Ge(100)-(2×1), with one H on each dimer atom, band of the skeletal bend at N bonded to two C and Hf (mixed with the skeletal bend at Hf bonded to Ge and three N; torsion of CH3 bonded to N; one mode per cell) at the reacting site after the step Ge-H* + Hf(NMe2)4 → Ge-Hf(NMe2)3* + HNMe2, 1.3 nm² cell by rev-vdW-DF2 (remark: the product may have lower forms) => harmonic wavenumber 289 cm-1
alpha-quartz SiO2 (space group P3221), B on Si's site next to C on O's site, charge +1, C1 symmetry, local vibrational mode: the 2nd highest of 4 by r2SCAN (remark: its lab check passed, but had no case like this) => harmonic wavenumber 1465 cm-1, harmonic wavenumber ν̃ after ¹¹B → ¹⁰B isotope substitution of the defect boron atom 1512 cm-1
otherwise H-terminated Si(001)-2×1, band of the symmetric Si-H stretch of SiH3 bonded to Ge (mixed with the antisymmetric Si-H stretch of SiH3 bonded to Si; 2 modes per cell) at the reacting site after the step Si2H6(g) → SiH3* + SiH3* (at neighbouring atoms of two dimers in one row (bare Si and bare Ge)), 2.4 nm² supercell by PBEsol (remark: the product may have lower forms) => intensity-weighted band center in the harmonic approximation 2135 cm-1
β-Si3N4(0001) covered with NH2 (6.0 nm⁻²) and NH (6.0 nm⁻²), band of the scissor of CH2 bonded to two C (one mode per cell) at the reacting site after the step N-H* + Si(nPr)Cl3 → N-Si(nPr)Cl2* + HCl, 1.5 nm² supercell by rev-vdW-DF2 (remark: such values missed their lab check in r2SCAN+rVV10; the product may have lower forms) => harmonic wavenumber 1427 cm-1
monoclinic HfO2 (space group P21/c), C on O's site next to Si on Hf's site, charge +2, at a 3-fold site of O, C1 symmetry, local vibrational mode: the 2nd highest of 2 by PBEsol at r2SCAN's lattice (remark: its lab check passed, but had no case like this; may lie within the host's longitudinal optical band) => harmonic wavenumber 866 cm-1
zinc-blende SiGe (space group F-43m), B on Ge's site, an ordered alloy, charge -1, Td symmetry, local vibrational mode: the highest of 2, 3-fold degenerate by PBEsol at r2SCAN's lattice => harmonic vibrational frequency (64-site supercell, single k-point) 603 cm-1
hafnium silicate (space group I41/amd), nearest-neighbor H_i–V_Hf pair, charge -3, C1 symmetry, local vibrational mode: the only one, mainly a stretch of O-H by r2SCAN => harmonic wavenumber 3574 cm-1, harmonic vibrational frequency of the deuterated defect (H → D) 2605 cm-1, harmonic wavenumber after ¹⁶O → ¹⁸O isotopic substitution of one oxygen atom 0.97 Å from the defect's hydrogen 3562 cm-1
hydroxyl-covered (0001) face of alpha-Al2O3 with 15.3 bridged OH groups/nm², band of the bend of OH bonded to two Al (the highest in wavenumber of 3 such; 4 modes per cell) at the reacting site after the step O-H* + MoF6 → O-MoF5* + HF, 1.4 nm² supercell by rev-vdW-DF2 (remark: such values missed their lab check in r2SCAN+rVV10; the product may have lower forms) => intensity-weighted band center in the harmonic approximation 947 cm-1
CuAu-I ordered In0.5Ga0.5As, C_As, In and Ga in alternate (001) planes (the real alloy is mostly random), charge -1, C2v symmetry, local vibrational mode: the 2nd highest of 3 by HSE06 at r2SCAN's lattice => harmonic vibrational frequency (64-site supercell, single k-point) 547 cm-1
zincite (zinc oxide), nearest-neighbor F_O–Cu_Zn pair, charge +1, Cs symmetry, local vibrational mode: the 2nd highest of 2, in a phonon gap by r2SCAN (remark: its lab check passed, but had no case like this) => harmonic wavenumber 289 cm-1
boron nitride (space group F-43m), H_i, charge +1, Cs symmetry, local vibrational mode: the 2nd highest of 2, a bend or wag of H across its bond to N by HSE06 at r2SCAN's lattice => harmonic wavenumber 1535 cm-1
gaseous H2CS, name: thioformaldehyde by ωB97X-D3(BJ) => harm. freq. (mode 1/6, ascending) 1013 cm-1, harm. freq. (mode 2/6, ascending) 1054 cm-1, harm. freq. (mode 3/6, ascending) 1140 cm-1, harm. freq. (mode 4/6, ascending) 1511 cm-1, harm. freq. (mode 5/6, ascending) 3104 cm-1, harm. freq. (mode 6/6, ascending) 3189 cm-1